Calculated properties

Task: estimate the DFT-HSE06 result for the Na<sub>2</sub>SrCoO<sub>4</sub>(100) surface (space group I-4) (thickness t = 8.5 Å).
Answer: ionization energy 6.29 eV

Q: What does BLYP+D3 give for the point defect S<sub>Cl</sub> (12-fold site) in Ba<sub>2</sub>SrCl<sub>6</sub> (space group P-62m) (5.56% S doping)?
A: The net spin moment of the cell is 1 μB and the largest spin moment on one atom is 0.747 μB.

Q: What does DFT-HSE06 give for the point defect Mn<sub>Hf</sub> (6-fold site) in Hf<sub>3</sub>Ge<sub>2</sub> (space group P4/mbm) (1 out of 18) (remark: doubtful: it includes the strain energy of another functional's geometry)?
A: The substitution energy is 1.87 eV.

Task: estimate the DFT-PBEsol result for a (110)-cut slab of Co<sub>2</sub>ZnSi (thickness t ≈ 11 Å (ordered-cell indices), Ir substitution at the outermost Co sites).
Answer: mean distance to the nearest neighbour 2.379 Å, height between the outermost atoms 10.92 Å and distance from a replaced site to the nearest atom of the rest of the film 2.385 Å

Q: What does DFT-PBEsol give for the point defect Ni<sub>Pt</sub> (next to 6 Ag and 6 Pt) in Pt<sub>7</sub>Ag<sub>2</sub> (space group P-31m) (1 out of 21)?
A: The density of states within about 0.4 eV of the Fermi level is 1.151 states/eV per atom and the spin polarisation near the Fermi level is -6.32 %.

Q: What does DFT-PBEsol give for VNbO4 (space group Cm) (remark: doubtful: the average over energy may be far from the value at the Fermi level itself, and can even change the other way)?
A: The density of states within about 0.4 eV of the Fermi level is 0.342 states/eV per atom.

Task: estimate the optB88-vdW result for the neutral point defect Al<sub>As</sub> (site 6 of 6) in GaAl<sub>2</sub>As<sub>3</sub> (space group Pm) (supercell of 24 atoms) (remark: doubtful).
Answer: net spin moment of the cell 0.001 μB

Task: estimate the PBEsol+D3(BJ) result for an atomically thin sheet of tetragonal BiOBr (3 monolayers).
Answer: ionization energy 7.12 eV
Measurements on BiOBr (P4/nmm) find an ionisation energy of 5.94 eV (as-prepared powder, UPS).

Q: What does vdW-DF3-opt2 give for the RbCuO<sub>2</sub>(100) surface (space group Cmcm) (thickness t = 4.9 Å) (remark: doubtful: it includes the strain energy of another functional's geometry)?
A: The surface energy is 0.26 J/m2.

Task: estimate the DFT-HSE06 result for the (100) surface of Sr2CuO2ClI (space group I4mm) (4.0 Å film).
Answer: calculated band gap 0.00 eV

Q: What does DFT-PBEsol give for the (100) surface of BaCoSi2 (space group Pmmn) (9.7 Å film)?
A: The surface energy is 1.23 J/m2.

Task: estimate the DFT-PBEsol result for CaPt3P (space group I4mm) (remark: without LO-TO splitting).
Answer: highest zone-center phonon frequency 453 cm-1

Q: What does DFT-HSE06 give for the neutral point defect v<sub>Cl</sub> in Cs<sub>2</sub>SnCl<sub>2</sub>I<sub>2</sub> (space group I4/mmm) (35-atom cell, μ<sub>i</sub> = μ<sub>i</sub>(pure element))?
A: The formation energy is 3.15 eV.

Task: estimate the HISS+SOC result for the (100) surface of In2SnTeO8 (space group Cmmm) (10.0 Å film).
Answer: electron affinity 8.06 eV

Task: estimate the rMS-RPBEl result for the AgHg<sub>2</sub>AlSe<sub>4</sub>(100) surface (space group I-42m) (thickness t = 15.0 Å) (remark: doubtful: it includes the strain energy of another functional's geometry).
Answer: surface energy 0.10 J/m2

Task: estimate the HSEsol result for the point defect La<sub>Ba</sub> (next to 4 Ag and 3 Cu) in Ba<sub>2</sub>AgCu (space group Pmc2<sub>1</sub>) (1 out of 16).
Answer: density of states within about 0.4 eV of the Fermi level 0.606 states/eV per atom